Relaxed structures from a DFT study of the Se vacancy at the Se core of the 30° Shockley partial in ZnSe (F-43m)

They can include metastable forms and reference structures, such as a clean host or a free molecule. Learned potentials proposed many of the starting structures, and made any amorphous part.

The defect in the dipole's cell (Se287Zn288), relaxed in r2SCAN:
575
Lattice="21.4935 -19.6491 0.9503 20.2659 19.6491 -1.1305 0 0 16.0278" pbc="T T T"
Se 11.005 9.364 -0.523
Zn 27.235 10.237 -0.533
Se 27.235 12.676 -0.5
Se 15.698 6.107 -0.367
Zn 24.959 6.963 -0.413
Se 17.987 9.379 -0.373
Se 24.935 9.407 -0.434
Zn 13.33 10.18 -0.429
Zn 20.298 10.198 -0.375
Se 13.352 12.65 -0.429
Se 20.299 12.652 -0.355
Zn 15.678 13.461 -0.36
Zn 22.606 13.476 -0.387
Zn 22.73 3.68 -0.264
Se 22.665 6.127 -0.347
Zn 18.012 6.924 -0.339
Se 22.628 15.926 -0.324
Zn 18.058 16.761 -0.268
Se 20.439 2.85 -0.239
Se 25.243 -0.429 -0.067
Zn 20.609 0.404 -0.082
Zn 27.494 0.456 -0.089
Se 16.159 -3.688 0.13
Zn 18.458 -2.867 0.075
Zn 25.427 -2.887 0.124
Se 30.201 -3.638 0.238
Zn 11.563 -2.903 0.189
Se 13.913 -6.958 0.314
Se 27.864 -6.964 0.256
Zn 30.185 -6.135 0.333
Zn 9.309 -6.236 0.502
Se 9.309 -3.798 0.546
Zn 32.551 -2.918 0.575
Se 37.225 -3.723 0.662
Zn 4.658 -2.878 0.783
Se 39.688 -0.426 0.811
Se 32.77 -0.422 0.851
Zn 37.404 0.415 0.855
Se 4.651 -0.437 0.984
Zn 2.403 0.439 0.976
Se 37.582 2.865 1.056
Zn 5.134 3.645 1.234
Zn 33.081 3.795 1.198
Se 33.066 6.215 1.265
Zn 30.741 0.667 1.402
Zn 7.52 6.892 1.423
Se 9.953 2.808 1.546
Se 30.755 3.037 1.45
Zn 28.412 7.027 1.454
Se 28.406 9.458 1.462
Zn 26.067 13.477 1.52
Zn 12.273 3.649 1.641
Se 12.202 6.107 1.561
Se 26.132 6.159 1.587
Zn 14.524 6.921 1.627
Se 14.506 9.381 1.583
Se 21.464 9.389 1.627
Zn 16.825 10.194 1.629
Zn 23.768 10.214 1.578
Se 16.838 12.653 1.643
Se 23.762 12.66 1.601
Se 16.957 2.851 1.737
Se 23.9 2.854 1.748
Zn 26.165 3.72 1.663
Se 19.19 6.118 1.672
Zn 21.495 6.939 1.656
Zn 19.154 13.475 1.656
Se 19.199 15.932 1.726
Zn 21.513 16.77 1.704
Se 7.968 -0.562 1.772
Zn 19.263 3.667 1.753
Se 14.823 -0.419 1.927
Se 21.779 -0.424 1.934
Se 28.707 -0.414 1.939
Zn 10.14 0.376 1.928
Zn 17.123 0.404 1.903
Zn 24.065 0.408 1.919
Se 24.254 -16.772 2.121
Zn 19.635 -15.943 2.136
Se 19.625 -3.685 2.087
Se 26.636 -3.684 2.148
Zn 14.979 -2.864 2.117
Zn 21.932 -2.875 2.082
Se 19.701 -13.493 2.207
Se 26.67 -13.54 2.245
Zn 22.022 -12.674 2.197
Se 22.041 -10.219 2.211
Zn 17.416 -9.392 2.241
Zn 24.365 -9.414 2.235
Se 24.353 -6.954 2.193
Se 17.382 -6.946 2.213
Zn 26.676 -6.156 2.242
Zn 19.693 -6.135 2.173
Se 12.681 -3.685 2.231
Zn 28.961 -2.899 2.199
Zn 15.121 -12.641 2.287
Se 29.022 -10.28 2.33
Se 15.102 -10.204 2.317
Zn 12.743 -6.13 2.312
Zn 31.339 -9.443 2.415
Se 31.352 -6.962 2.357
Zn 10.457 -9.396 2.472
Se 10.443 -6.959 2.516
Zn 33.687 -6.182 2.519
Zn 8.067 -2.822 2.514
Se 33.733 -3.705 2.582
Se 5.801 -3.735 2.73
Zn 36.079 -2.903 2.67
Se 36.236 -0.435 2.848
Zn 40.823 0.425 2.839
Zn 6.115 0.416 2.922
Zn 33.985 0.458 2.876
Se 1.342 -0.421 2.989
Zn 36.473 3.717 3.072
Se 6.329 2.851 3.246
Se 34.153 2.89 3.18
Zn 31.909 7.026 3.285
Se 29.59 6.24 3.444
Zn 8.702 3.606 3.481
Zn 29.557 3.826 3.469
Se 8.688 6.082 3.452
Zn 11.013 6.913 3.548
Se 11.012 9.386 3.485
Zn 27.239 10.258 3.478
Se 27.229 12.697 3.512
Se 15.707 6.12 3.642
Zn 24.961 6.972 3.595
Se 17.996 9.388 3.635
Se 24.94 9.416 3.574
Zn 13.338 10.192 3.579
Zn 20.307 10.21 3.633
Se 13.357 12.66 3.579
Zn 15.683 13.466 3.648
Zn 22.625 13.497 3.617
Se 13.467 2.85 3.676
Se 27.336 2.889 3.671
Zn 15.78 3.665 3.729
Zn 22.732 3.682 3.744
Se 22.668 6.13 3.661
Zn 18.021 6.933 3.67
Se 20.315 12.665 3.652
Se 22.664 15.95 3.688
Zn 18.063 16.76 3.74
Se 20.441 2.851 3.769
Se 11.365 -0.435 3.914
Se 18.301 -0.417 3.919
Se 25.245 -0.429 3.938
Zn 13.655 0.406 3.919
Zn 20.597 0.403 3.917
Zn 27.495 0.458 3.917
Se 20.771 -16.774 4.132
Zn 23.102 -15.943 4.127
Se 16.143 -3.681 4.122
Se 23.117 -3.689 4.098
Zn 18.445 -2.865 4.076
Zn 25.43 -2.888 4.131
Se 23.175 -13.491 4.198
Zn 18.564 -12.666 4.22
Zn 25.507 -12.69 4.237
Se 18.568 -10.217 4.239
Se 25.532 -10.229 4.243
Zn 20.885 -9.403 4.215
Se 20.862 -6.951 4.179
Zn 16.214 -6.128 4.213
Zn 23.178 -6.146 4.188
Se 30.203 -3.633 4.245
Zn 11.501 -2.87 4.233
Se 16.247 -13.488 4.277
Zn 13.941 -9.384 4.324
Zn 27.861 -9.427 4.315
Se 27.864 -6.952 4.261
Se 13.907 -6.944 4.306
Zn 30.187 -6.13 4.341
Se 11.626 -10.192 4.455
Zn 9.251 -6.083 4.505
Se 9.198 -3.634 4.52
Zn 32.554 -2.915 4.584
Se 37.229 -3.72 4.67
Zn 4.71 -2.859 4.759
Se 39.681 -0.428 4.829
Se 4.876 -0.404 4.876
Se 32.772 -0.42 4.86
Zn 37.401 0.417 4.868
Zn 2.58 0.432 4.953
Se 37.585 2.867 5.064
Zn 5.119 3.694 5.218
Zn 33.082 3.794 5.204
Se 33.068 6.214 5.267
Zn 30.742 0.668 5.41
Zn 7.51 6.939 5.422
Se 9.925 2.822 5.52
Se 30.755 3.038 5.456
Zn 28.413 7.031 5.46
Se 28.407 9.462 5.467
Zn 26.077 13.51 5.531
Zn 12.244 3.654 5.642
Se 12.202 6.114 5.568
Se 26.134 6.161 5.593
Zn 14.524 6.924 5.634
Se 14.509 9.385 5.59
Se 21.471 9.397 5.634
Zn 16.828 10.198 5.635
Zn 23.775 10.228 5.584
Se 16.845 12.658 5.65
Se 23.774 12.676 5.61
Se 16.965 2.854 5.749
Zn 26.166 3.722 5.669
Se 19.194 6.123 5.681
Zn 21.498 6.946 5.663
Zn 19.162 13.481 5.661
Se 19.212 15.939 5.732
Zn 21.528 16.783 5.704
Se 23.901 2.855 5.754
Zn 19.268 3.671 5.763
Se 14.836 -0.415 5.931
Se 21.778 -0.424 5.931
Se 28.707 -0.413 5.946
Zn 10.251 0.388 5.896
Zn 17.13 0.405 5.907
Zn 24.064 0.408 5.921
Se 24.267 -16.767 6.119
Zn 19.639 -15.943 6.145
Se 19.621 -3.684 6.085
Zn 14.968 -2.86 6.115
Zn 21.929 -2.875 6.085
Se 19.705 -13.493 6.216
Se 26.665 -13.498 6.246
Zn 22.027 -12.672 6.207
Se 22.045 -10.218 6.22
Zn 17.417 -9.392 6.245
Zn 24.369 -9.415 6.244
Se 24.355 -6.954 6.202
Se 17.382 -6.946 6.212
Zn 19.693 -6.135 6.177
Se 12.675 -3.692 6.226
Se 26.637 -3.684 6.156
Zn 28.962 -2.898 6.206
Zn 15.122 -12.639 6.291
Se 15.103 -10.202 6.315
Se 29.021 -10.243 6.337
Zn 26.678 -6.156 6.253
Zn 12.737 -6.129 6.31
Zn 31.345 -9.432 6.426
Se 31.356 -6.953 6.366
Zn 10.45 -9.369 6.459
Se 10.424 -6.929 6.477
Zn 33.69 -6.177 6.528
Se 33.736 -3.701 6.59
Zn 8.129 -2.836 6.626
Se 5.831 -3.698 6.74
Zn 36.084 -2.901 6.678
Zn 40.872 0.42 6.825
Se 1.406 -0.407 6.948
Se 8.194 -0.423 6.928
Se 36.237 -0.434 6.859
Zn 5.963 0.468 6.92
Zn 33.986 0.459 6.886
Zn 36.476 3.718 7.08
Se 6.281 2.895 7.231
Se 34.155 2.891 7.186
Zn 31.908 7.026 7.282
Zn 8.664 3.655 7.445
Se 8.672 6.116 7.441
Se 29.589 6.239 7.449
Zn 29.556 3.825 7.474
Se 11.013 9.382 7.494
Zn 27.236 10.253 7.483
Se 27.232 12.689 7.517
Zn 11.009 6.907 7.557
Zn 24.961 6.971 7.6
Se 17.993 9.388 7.642
Se 24.937 9.415 7.58
Zn 13.337 10.19 7.587
Zn 20.305 10.209 7.639
Se 13.359 12.658 7.586
Zn 22.622 13.495 7.622
Se 13.465 2.846 7.669
Se 27.335 2.888 7.677
Zn 15.775 3.667 7.735
Se 15.703 6.12 7.65
Se 22.669 6.131 7.668
Zn 18.017 6.933 7.677
Se 20.313 12.664 7.66
Zn 15.685 13.466 7.654
Se 22.658 15.947 7.694
Zn 18.071 16.763 7.744
Se 20.444 2.852 7.777
Zn 22.734 3.683 7.751
Se 11.455 -0.44 7.949
Se 18.32 -0.418 7.916
Se 25.241 -0.429 7.944
Zn 20.611 0.404 7.919
Zn 27.492 0.457 7.923
Zn 13.712 0.413 7.954
Se 20.78 -16.776 8.137
Zn 23.11 -15.947 8.128
Se 16.148 -3.688 8.114
Se 23.114 -3.689 8.103
Zn 18.446 -2.866 8.077
Zn 25.427 -2.888 8.137
Se 23.18 -13.493 8.206
Zn 18.566 -12.665 8.227
Se 18.568 -10.216 8.245
Zn 20.885 -9.403 8.223
Se 20.859 -6.95 8.186
Zn 16.214 -6.132 8.212
Zn 23.176 -6.147 8.196
Zn 11.534 -2.86 8.249
Se 16.248 -13.486 8.283
Zn 25.511 -12.685 8.252
Se 25.533 -10.224 8.257
Zn 13.94 -9.391 8.324
Zn 27.864 -9.428 8.337
Se 13.909 -6.953 8.299
Se 27.865 -6.952 8.275
Se 30.202 -3.632 8.253
Se 11.623 -10.192 8.439
Zn 30.187 -6.129 8.351
Zn 9.277 -6.152 8.516
Se 9.264 -3.725 8.58
Zn 32.553 -2.915 8.591
Se 37.235 -3.719 8.676
Zn 4.699 -2.853 8.756
Se 39.71 -0.424 8.822
Se 4.812 -0.404 8.909
Se 32.768 -0.42 8.865
Zn 37.422 0.416 8.869
Zn 2.539 0.435 8.976
Zn 9.396 0.29 9.115
Se 37.59 2.866 9.071
Zn 5.109 3.69 9.233
Zn 33.081 3.794 9.208
Se 33.065 6.215 9.269
Zn 30.737 0.667 9.414
Se 9.832 2.754 9.428
Se 30.754 3.037 9.462
Zn 7.52 6.904 9.454
Zn 28.411 7.023 9.466
Se 28.406 9.453 9.473
Zn 26.074 13.49 9.533
Zn 12.192 3.556 9.632
Se 12.174 6.047 9.57
Se 26.131 6.157 9.6
Zn 14.492 6.893 9.64
Se 14.497 9.361 9.597
Se 21.466 9.394 9.641
Zn 16.815 10.185 9.642
Zn 23.77 10.22 9.59
Se 23.768 12.668 9.617
Zn 26.166 3.718 9.676
Se 19.192 6.123 9.686
Zn 21.497 6.944 9.669
Se 16.837 12.647 9.657
Zn 19.154 13.474 9.667
Se 19.207 15.933 9.74
Zn 21.524 16.773 9.71
Se 16.966 2.853 9.753
Se 23.901 2.853 9.762
Zn 19.268 3.672 9.769
Se 14.908 -0.431 9.933
Se 21.777 -0.423 9.942
Zn 17.179 0.408 9.915
Zn 24.063 0.406 9.93
Se 28.704 -0.414 9.952
Se 24.255 -16.767 10.133
Se 19.62 -3.683 10.091
Zn 14.988 -2.876 10.116
Zn 21.928 -2.875 10.091
Zn 19.646 -15.946 10.15
Se 19.706 -13.495 10.223
Zn 22.029 -12.677 10.214
Se 22.043 -10.222 10.229
Se 24.353 -6.955 10.211
Se 17.377 -6.944 10.218
Zn 19.689 -6.134 10.182
Se 12.707 -3.719 10.237
Se 26.634 -3.684 10.164
Zn 28.959 -2.899 10.214
Se 26.665 -13.504 10.265
Zn 15.12 -12.64 10.296
Se 15.1 -10.203 10.32
Zn 17.414 -9.39 10.25
Zn 24.367 -9.416 10.257
Zn 26.675 -6.156 10.264
Zn 12.758 -6.148 10.313
Se 29.023 -10.268 10.355
Zn 31.341 -9.44 10.433
Se 31.354 -6.96 10.373
Zn 10.461 -9.418 10.464
Se 10.456 -6.988 10.479
Zn 33.688 -6.181 10.534
Se 33.734 -3.704 10.596
Zn 8.094 -2.82 10.569
Se 5.818 -3.719 10.737
Zn 36.081 -2.902 10.681
Zn 40.863 0.419 10.841
Se 36.236 -0.434 10.853
Zn 6.045 0.387 10.894
Zn 33.985 0.46 10.887
Se 1.397 -0.417 10.975
Se 8.242 -0.487 11.053
Zn 36.474 3.719 11.084
Se 6.266 2.837 11.237
Se 34.153 2.892 11.192
Zn 31.911 7.011 11.293
Zn 8.65 3.513 11.411
Zn 29.556 3.82 11.482
Se 8.684 6.014 11.461
Se 29.589 6.233 11.456
Zn 10.997 6.88 11.548
Se 11.006 9.358 11.497
Zn 27.236 10.241 11.49
Se 27.234 12.681 11.525
Zn 24.96 6.965 11.607
Se 17.986 9.38 11.648
Se 24.936 9.409 11.586
Zn 13.328 10.176 11.59
Zn 20.298 10.203 11.645
Se 13.352 12.647 11.591
Zn 22.614 13.486 11.625
Se 13.443 2.801 11.67
Se 27.334 2.885 11.685
Zn 15.747 3.648 11.729
Se 15.692 6.105 11.652
Se 22.667 6.128 11.674
Zn 18.007 6.924 11.681
Se 20.305 12.658 11.666
Zn 15.677 13.458 11.659
Se 22.652 15.941 11.707
Zn 18.057 16.757 11.748
Se 11.503 -0.526 11.835
Se 20.444 2.851 11.783
Zn 22.733 3.681 11.758
Se 18.324 -0.418 11.945
Zn 13.724 0.336 11.927
Zn 20.614 0.403 11.935
Zn 27.492 0.455 11.931
Se 25.24 -0.43 11.952
Se 20.779 -16.778 12.15
Zn 23.109 -15.951 12.143
Se 16.157 -3.688 12.131
Se 23.111 -3.689 12.111
Zn 18.455 -2.866 12.088
Zn 25.425 -2.888 12.145
Se 23.178 -13.498 12.219
Zn 18.562 -12.664 12.231
Zn 20.881 -9.402 12.228
Se 20.855 -6.949 12.192
Zn 16.219 -6.133 12.225
Zn 23.173 -6.147 12.203
Se 16.244 -13.485 12.29
Zn 25.51 -12.695 12.268
Se 18.563 -10.215 12.252
Se 25.532 -10.233 12.269
Zn 13.944 -9.399 12.334
Zn 27.863 -9.436 12.345
Se 13.915 -6.962 12.314
Se 27.863 -6.959 12.282
Se 30.201 -3.635 12.26
Zn 11.63 -2.867 12.294
Zn 30.185 -6.133 12.357
Se 11.629 -10.21 12.455
Zn 9.303 -6.216 12.493
Se 9.316 -3.778 12.499
Zn 32.552 -2.916 12.597
Se 37.224 -3.726 12.681
Zn 4.693 -2.885 12.745
Se 39.68 -0.43 12.819
Se 4.859 -0.428 12.938
Se 32.771 -0.421 12.871
Zn 37.399 0.417 12.871
Zn 2.549 0.415 12.988
Se 37.583 2.867 13.077
Zn 5.124 3.664 13.238
Zn 33.081 3.793 13.218
Se 33.064 6.214 13.285
Zn 30.74 0.665 13.422
Zn 7.526 6.876 13.442
Se 9.902 2.729 13.521
Se 30.754 3.035 13.47
Zn 28.411 7.016 13.473
Se 28.406 9.446 13.48
Zn 26.054 13.457 13.544
Zn 12.241 3.625 13.636
Se 12.186 6.082 13.577
Se 26.13 6.154 13.607
Zn 14.511 6.904 13.645
Se 14.498 9.367 13.604
Se 21.462 9.389 13.646
Zn 16.817 10.186 13.649
Zn 23.767 10.208 13.597
Se 23.754 12.658 13.623
Zn 26.165 3.715 13.684
Se 19.188 6.118 13.691
Zn 21.493 6.938 13.675
Se 16.832 12.646 13.663
Zn 19.148 13.471 13.674
Se 19.191 15.928 13.745
Zn 21.501 16.773 13.718
Zn 10.714 0.456 13.797
Se 16.958 2.85 13.752
Se 23.9 2.852 13.77
Zn 19.262 3.668 13.772
Zn 17.163 0.408 13.939
Zn 24.065 0.406 13.94
Se 14.883 -0.431 13.971
Se 21.779 -0.424 13.956
Se 28.705 -0.415 13.959
Se 24.265 -16.783 14.149
Se 19.621 -3.684 14.104
Zn 15.021 -2.869 14.141
Zn 21.929 -2.876 14.102
Zn 19.637 -15.943 14.156
Se 19.701 -13.493 14.228
Zn 22.022 -12.673 14.219
Se 22.04 -10.219 14.234
Se 24.351 -6.955 14.217
Se 17.378 -6.945 14.231
Zn 19.69 -6.134 14.192
Se 26.634 -3.685 14.17
Zn 28.959 -2.9 14.22
Se 26.67 -13.532 14.277
Zn 15.119 -12.64 14.306
Se 15.097 -10.203 14.335
Zn 17.412 -9.391 14.26
Zn 24.364 -9.417 14.262
Zn 12.761 -6.183 14.334
Zn 26.674 -6.158 14.268
Se 12.744 -3.746 14.267
Se 29.024 -10.292 14.356
Zn 31.339 -9.451 14.435
Se 31.352 -6.969 14.378
Zn 10.463 -9.431 14.476
Se 10.455 -7 14.495
Zn 33.685 -6.186 14.54
Zn 8.152 -3.505 14.543
Se 33.732 -3.708 14.602
Zn 36.078 -2.904 14.689
Se 5.789 -3.72 14.757
Zn 40.821 0.424 14.832
Se 36.235 -0.436 14.865
Zn 33.985 0.458 14.897
Se 1.343 -0.418 14.958
Zn 5.547 0.529 15.043
Zn 36.472 3.718 15.092
Se 34.152 2.89 15.201
Se 6.327 2.8 15.253
Zn 31.908 7.021 15.307
Zn 8.757 3.534 15.522
Zn 29.557 3.822 15.49
Se 8.683 6.019 15.47
Se 29.589 6.236 15.466
Zn 11.002 6.888 15.567
Se 13.45 2.829 15.682
Se 27.335 2.887 15.693
Zn 15.768 3.651 15.738
Zn 13.661 0.38 15.927
Se 11.348 -0.458 15.952
Se 18.318 -0.419 15.957
Zn 23.101 -15.946 16.149
Se 23.113 -3.688 16.119
Se 20.771 -16.776 16.153
Se 23.174 -13.495 16.219
Zn 18.561 -12.664 16.239
Zn 20.881 -9.402 16.236
Se 20.857 -6.949 16.2
Zn 16.22 -6.134 16.239
Zn 23.174 -6.145 16.209
Se 16.243 -13.486 16.298
Zn 25.509 -12.7 16.272
Se 18.563 -10.215 16.26
Se 25.532 -10.238 16.271
Zn 27.864 -9.442 16.341
Zn 13.941 -9.398 16.352
Se 11.624 -10.197 16.479
